TASK predicts that ZnO2 [Fm-3m] has a density of states within about 0.2 eV of the Fermi level of 1.145 states/eV per atom and a mean Fermi velocity of 3.107 10⁵ m/s.
GGA-PBEsol predicts that Re3Si [Fm-3m] has a density of states within about 0.2 eV of the Fermi level of 0.790 states/eV per atom, a mean Fermi velocity of 4.014 10⁵ m/s, a shear modulus (Hill average) of 51.38 GPa, a Young's modulus (Hill average) of 146.7 GPa, an elastic constant C11 of 394.2 GPa and an elastic constant C12 of 305.2 GPa.
GGA-PBEsol predicts that Hf6Ga2B [P4/mmm] has a density of states within about 0.2 eV of the Fermi level of 0.656 states/eV per atom.
r2SCAN+D3(BJ) gives TiZr2Se3Te2S [Cm] (on the lattice of HfZr2Se3Te2S) a density of states within about 0.2 eV of the Fermi level of 0.188 states/eV per atom.
LAK gives ZrIr7 [Fm-3m] (+2% uniaxial strain along [110]) a density of states within about 0.2 eV of the Fermi level of 0.688 states/eV per atom.
WC predicts that Ti5MoRh4 [P4/mmm] has a density of states within about 0.2 eV of the Fermi level of 0.903 states/eV per atom.
r²SCAN gives Co2Pt5Ni3 [C2/m] (-0.8% biaxial strain in the (001) plane) a density of states within about 0.2 eV of the Fermi level of 0.855 states/eV per atom, a spin polarisation near the Fermi level of -62.03 % and a largest spin moment on one atom of 2.156 μB.
GGA-PBEsol predicts that TaMoAsSb [Imm2] has a density of states within about 0.2 eV of the Fermi level of 0.427 states/eV per atom and a mean Fermi velocity of 4.001 10⁵ m/s.